First-principles data

Ru4CoPtAl6 intermetallic (space group P4/mmm), +1% (001) biaxial strain
functional: DFT-r2SCAN
strain normal to the (001) plane: -0.774 %

iron palladium antimonide FePd6Sb (space group P4/mmm), +1.5% (001) biaxial strain
functional: DFT-PBEsol
strain normal to the (001) plane: -1.959 %

CrNbCN (space group P4/mmm), +1.6% (001) biaxial strain
functional: DFT-PBEsol
strain normal to the (001) plane: -0.526 %

Nb8Au intermetallic (space group I4/mmm), +2% (001) biaxial strain
functional: DFT-r2SCAN
strain normal to the (001) plane: -2.095 %

Ni12In2AlGa intermetallic (space group I4/mmm), -2.4% (001) biaxial strain
functional: DFT-PBEsol
strain normal to the (001) plane: 3.192 %

Rh4CuAl5 intermetallic (space group P4/mmm), -2.4% (001) biaxial strain
functional: DFT-r2SCAN
strain normal to the (001) plane: 2.415 %

BaCuPS4 (space group I-4), +3% (001) biaxial strain
functional: DFT-HSE06
strain normal to the (001) plane: -5.627 %

YAu2GaAl intermetallic (space group P4/nmm), -1.6% (001) biaxial strain
functional: DFT-r2SCAN
strain normal to the (001) plane: 2.187 %

LiCo2SbSe4 (space group I-42m), -1.5% (001) biaxial strain
functional: DFT-r2SCAN
strain normal to the (001) plane: 2.033 %

tantalum chromium tungsten nitride Ta4CrW3N4 (space group I4mm), +1.5% (001) biaxial strain
functional: DFT-r2SCAN
strain normal to the (001) plane: -1.092 %

MgHgPb2As4 (space group I-4), -0.5% biaxial strain in the (001) plane
functional: DFT-r2SCAN
strain normal to the (001) plane: 0.595 %

Ca4ZnO5 (space group I4), +1% biaxial strain in the (001) plane
functional: DFT-HSE06
strain normal to the (001) plane: -0.688 %

CdSiN2 (space group I-42d), +2.4% biaxial strain in the (001) plane
functional: DFT-HSE06
strain normal to the (001) plane: -3.335 %

mercury indium gallium selenide HgInGa4Se8 (space group P-42m), +1% (001) biaxial strain
functional: DFT-r2SCAN
strain normal to the (001) plane: -1.316 %

NaAuC2 (space group P4/mmm), +2% biaxial strain in the (001) plane
functional: DFT-HSE06
strain normal to the (001) plane: -0.025 %

Cs2Sr2PAs (space group P4mm), -1.5% (001) biaxial strain
functional: DFT-HSE06
strain normal to the (001) plane: 1.216 %

V2Cr3 intermetallic (space group I4/mmm), -1% (001) biaxial strain
functional: DFT-r2SCAN
strain normal to the (001) plane: 0.662 %

vanadium selenide V5Se4 (space group I4/m), +1.5% (001) biaxial strain
functional: DFT-r2SCAN
strain normal to the (001) plane: -1.019 %

yttrium osmium platinum silicide Y2OsPt3Si4 (space group P-4m2), -2.4% (001) biaxial strain
functional: DFT-r2SCAN
strain normal to the (001) plane: 2.646 %

SrMgAg5 (space group I-4m2), +0.5% biaxial strain in the (001) plane
functional: DFT-r2SCAN
strain normal to the (001) plane: -0.352 %

manganese nickel arsenide MnNi2As (space group P4/mmm), -1.6% (001) biaxial strain
functional: DFT-PBEsol
strain normal to the (001) plane: 1.520 %

double perovskite Ba2CuOsO6, -3% (001) biaxial strain
functional: DFT-PBEsol
strain normal to the (001) plane: 5.785 %

HfPd2In intermetallic (space group P4/mmm), +1.6% (001) biaxial strain
functional: DFT-r2SCAN
strain normal to the (001) plane: -1.771 %

vanadium nickel selenide VNi3Se4 (space group P-42m), +1% (001) biaxial strain
functional: DFT-r2SCAN
strain normal to the (001) plane: -0.625 %

Pt4Cu3Al intermetallic (space group I4/mmm), -1% (001) biaxial strain
functional: DFT-r2SCAN
strain normal to the (001) plane: 1.706 %

Cd2Zn3Se5 (space group I-4m2), +3.6% biaxial strain in the (001) plane
functional: DFT-HSE06
strain normal to the (001) plane: -4.550 %

Fe5RhPt2 (space group I4/mmm), +2% biaxial strain in the (001) plane
functional: DFT-PBEsol
strain normal to the (001) plane: -2.474 %

calcium tungsten nitride Ca3W2N6 (space group I4/mmm), +2% (001) biaxial strain
functional: DFT-r2SCAN
strain normal to the (001) plane: -1.342 %

MoCo4Al5 (space group P4/mmm), -1.2% biaxial strain in the (001) plane
functional: DFT-r2SCAN
strain normal to the (001) plane: 2.180 %

SiSn (space group I-4), +1.6% biaxial strain in the (001) plane
functional: DFT-HSE06
strain normal to the (001) plane: -1.290 %

chalcopyrite AgAlSe2, -1% (001) biaxial strain
functional: DFT-HSE06
strain normal to the (001) plane: 1.405 %

gold tantalum telluride Au3TaTe4 (space group P-42m), +1% (001) biaxial strain
functional: DFT-r2SCAN
strain normal to the (001) plane: -0.725 %